DFT results

Ca₃Mg₂In₃ (0 1 0) in Immm, 7.4 Å film / LDA / work function 2.64 eV
HgGa₂Po₄ (1 0 1) in I4̄2m, 16.5 Å film / r2SCAN / calculated smallest direct gap 0.583 eV